Calculated properties

Compound, Space group, System, Theory, Remark, Result
AgBi2InS5, Cmc21, "substitutional fluorine on the sulfur site, 4a (0, 0.43, 0.93)", HSE06, further charges may be stable, transition level (1+/1-) above Ev 1.52 eV; transition level (1+/1-) below Ec 0.34 eV
ZrSiO4, I41/amd, silicon–oxygen divacancy (Vac_Si–Vac_O), r²SCAN, the host may rearrange around v_O–v_Si(+1); v_O–v_Si can rearrange into a lower defect; the host may rearrange around v_Si(-1); v_Si can rearrange into a lower defect, association energy for (Vac_O-Vac_Si)^{1+} formed from Vac_O^{2+} + Vac_Si^{1-} (isolated defects minus complex) 4.18 eV
Zn2TiO4, P4322, "hydrogen in an interstitial position, defect formation energy minimized over growth conditions", r²SCAN with HSE06 band edges, -, defect formation energy at mid-gap 0.46 eV
BiCuP2Se6, P-31c, -, r²SCAN+rVV10, -, E_form -0.21 eV per atom
β-Si3N4, -, magnesium–carbon defect pair (Mg_Si–C_N), HSE06, C_N–Mg_Si can rearrange into a lower defect, defect magnetic moment μ in the q = +2 state 1 μ_B; defect magnetic moment μ in the q = +1 state 0 μ_B; defect magnetic moment μ in the q = 0 state 1 μ_B; defect magnetic moment μ in the q = -1 state 0 μ_B; defect magnetic moment μ in the q = -2 state 1 μ_B; defect magnetic moment μ in the q = -3 state 0 μ_B
(10-10)-oriented SmIr3B2 surface, P6/mmm, terminated by SmIr over B, r²SCAN, -, work function Φ 4.53 eV
(001)-oriented TiRh surface, P4/mmm, "terminated by Rh over Ti and, on the other side, terminated by Ti over Rh", r²SCAN, -, average surface energy 2.30 J/m2; average tensile surface stress (τ11 + τ22)/2 0.4 N/m
SiSe2, P21/c, "selenium vacancy defect, Wyckoff position 4e at (0.16, 0.03, 0.2)", DD-RSH-CAM, further charges may be stable, transition level (2+/0) above Ev 0.62 eV; transition level (2+/0) below Ec 3.14 eV
CuMg2GaS4, I-42m, interstitial H, HSE06, -, transition level (1+/1-) above Ev 1.67 eV; transition level (1+/1-) below Ec 1.29 eV
(011)-oriented AgAlTeS surface, I212121, "terminated by Ag over Te, from the bulk band edges", HSE06, -, conduction band minimum below the vacuum level 3.82 eV
BaIn2Se4, Fddd, "selenium-on-indium antisite, 32h site at (0.09, 0.3, 0.25)", r²SCAN+rVV10 with HSE06 band edges, further charges may be stable, full width at half maximum of the emission band at 300 K for electron capture at charge 0 0.51 eV
CaRu2Ge2, I4/mmm, P at infinite dilution, r²SCAN, it replaces Ge, solution energy at the solubility limit -0.06 eV; solute misfit volume -4.1 Å³ per solute atom